Calculations on NaPSe₃ (C2/m) with revTPSS (remark: doubtful) yield a mean electron effective mass of 1.39 m_e.

With HSE06, we obtain for Pd₅O₈ (F-43m) a mean electron effective mass of 0.87 m_e.

Calculations on Ca3V2O8 (C2/m) with mBJ yield a mean electron effective mass of 2.95 m_e.

Calculations on Zn₃Mg₂S₄Te (R3m) with WC (remark: doubtful: the gap is so narrow that the bands may be inverted) yield a mean electron effective mass of 0.15 m_e.

With LDA, we obtain for Al₂GaTe₃ (C2/m) a mean electron effective mass of 0.23 m_e.

With LDA, we obtain for Bi₅As₃Se₁₂ (Pm) a mean electron effective mass of 0.23 m_e.

With LDA, we obtain for germanium diarsenide (GeAs₂) (Pbam) a mean electron effective mass of 0.13 m_e.

Calculations on cesium lead iodide dibromide (CsPbIBr₂) (Cmc2₁) with rSCAN yield a mean electron effective mass of 0.57 m_e.